DFT results

We ran r2SCAN meta-GGA on a defect pair of Al replacing Sn and Sb replacing Sn in rutile stannic oxide (P42/mnm, No. 136) (charge state 0) (remark: such values missed their lab check, which had only other elements) and found that its initial-state Sn 3d binding-energy shift from the perfect crystal (one atom 4.7 Å from the defect's centre) is -0.09 eV and its initial-state Sn 3d binding-energy shift from the perfect crystal (one atom 4.9 Å from the defect's centre) is 0.25 eV.